Computed values

Task: estimate the HSE06 result for a (11-20) slab of PdNiCu2 (space group R-3m) (6.5 Å slab) (remark: doubtful).
Answer: work function 4.28 eV

Q: What does HSE06 give for the (010) surface of Mn2TiSe4 (space group Cm) (5.2 Å film) (remark: doubtful: the cells may be in different spin or electronic states, so their differences needn't come from the stated change)?
A: The net magnetic moment is 1.33 μB per atom.

Q: What does LDA give for an In substitutional on Ca (InCa) in CaBiO2I (space group I4mm) (1 of 5 replaced) (remark: doubtful: it includes the strain energy of another functional's geometry)?
A: The substitution energy is 4.56 eV.

Task: estimate the HSE06 result for a (11-20) slab of CsBr3 (cesium tribromide) (space group R-3m) (9.6 Å slab).
Answer: calculated smallest direct gap 3.024 eV

Task: estimate the HSE06+D3(BJ) result for a sheet of PtNb2Se6 (space group C2/m) (1 layer).
Answer: calculated band gap 0.00 eV

Q: What does GGA-PBEsol give for the (10-11) surface of NiCu2 (space group P-3m1) (10.2 Å film)?
A: The density of states within about 0.2 eV of the Fermi level is 0.692 states/eV per atom.

Task: estimate the LDA result for BaCoAuP (space group P4/nmm).
Answer: density of states within about 0.2 eV of the Fermi level 0.724 states/eV per atom, spin polarisation near the Fermi level 12.06 % and largest spin moment on one atom 0.327 μB

Q: What does optB88-vdW give for a neutral Sr vacancy (site 1 of 2) in Sr3TaGa2O9 (space group P-3m1) (30-atom cell)?
A: The density of states within about 0.4 eV of the Fermi level is 0.636 states/eV per atom.